DFT results

Task: estimate the r2SCAN+rVV10 result for an isolated Ta adatom on monolayer WSe2 under 1.5% biaxial tensile strain.
Answer: distance to the nearest Se atom (at the easiest hop's saddle) 2.55 Å, height above the clean surface's outermost atom (at the easiest hop's saddle) 1.85 Å, Bader charge (at the easiest hop's saddle) 0.61 e and magnitude of its Hirshfeld spin moment (at the easiest hop's saddle) 3.49 μB